Computed values

## hexagonal aluminium monotelluride (AlTe) (P63/mmc), (0001) facet
r²SCAN+rVV10 results
surface energy γ: 0.12 J/m²

## Ca5B3N6 (Im-3m), (100) surface
r²SCAN+rVV10 results
surface energy γ: 0.75 J/m²

## hexagonal SrPd6Sn4 (P-6m2), (30-31) facet
DFT (PBEsol) results
surface energy γ: 1.07 J/m²

## TlTeF5 (Pnma), (101) surface
r²SCAN+rVV10 results
surface energy γ: 0.23 J/m²

## orthorhombic HoSeF (Pnma), (1 0 0) facet
r²SCAN+rVV10 results
surface energy γ: 0.74 J/m²

## ScSbTe3 (Pnma), (103) surface
r²SCAN+rVV10 results
surface energy γ: 0.29 J/m²

## monoclinic La5Hg2 (C2/c), (1 1 0) facet
r2SCAN meta-GGA results
surface energy γ: 0.83 J/m²

## orthorhombic titanium monoboride (TiB) (Pnma), (2 1 1) facet
r2SCAN meta-GGA results
surface energy γ: 3.01 J/m²

## cubic Na6PdF8 (Fm-3m), (3 1 1) facet
r2SCAN meta-GGA results
surface energy γ: 0.61 J/m²

## monoclinic La4IrO7 (C2/m), (1 1 1) facet
r2SCAN meta-GGA results
surface energy γ: 0.88 J/m²

## NaCu2PSe4 (I-42m), (101) surface
r2SCAN meta-GGA results
remark: may be polar
surface energy γ: 0.38 J/m²

## monoclinic H3O2 (C2/c), (1 1 0) facet
r²SCAN+rVV10 results
surface energy γ: 0.30 J/m²

## cubic Mo3Os2C (P4132), (2 2 1) facet
r2SCAN meta-GGA results
surface energy γ: 2.95 J/m²

## hexagonal Fe3Ni (P63/mmc), (11-20) facet
r2SCAN meta-GGA results
surface energy γ: 2.22 J/m²

## orthorhombic Hg4Se3S (Pmn21), (2 3 0) facet
r²SCAN+rVV10 results
remark: perhaps lowered by a distortion
surface energy γ: 0.25 J/m²

## orthorhombic TlSn2Se3 (Immm), (1 0 3) facet
r²SCAN+rVV10 results
surface energy γ: 0.33 J/m²

## monoclinic beryllium diphosphide (BeP2) (C2/c), (1 1 0) facet
r²SCAN+rVV10 results
surface energy γ: 1.28 J/m²

## Co2MnSn (Fm-3m), (331) surface
r²SCAN+rVV10 results
surface energy γ: 2.29 J/m²

## Hf2SnP (P63/mmc), (10-11) surface
r2SCAN meta-GGA results
surface energy γ: 1.32 J/m²

## MoFe2 Laves phase (P63/mmc), (0001) surface
r2SCAN meta-GGA results
surface energy γ: 2.74 J/m²

## monoclinic Sr4LaTi5O15 (C2/m), (3 1 1) facet
r²SCAN+rVV10 results
surface energy γ: 1.58 J/m²

## orthorhombic TiTa6Mo5 (Cmmm), (1 0 0) facet
r²SCAN+rVV10 results
surface energy γ: 3.04 J/m²

## orthorhombic SrIrO3, (1 0 0) facet
r2SCAN meta-GGA results
surface energy γ: 1.13 J/m²

## HgC4F6 (P-1), (01-1) surface
r²SCAN+rVV10 results
surface energy γ: 0.20 J/m²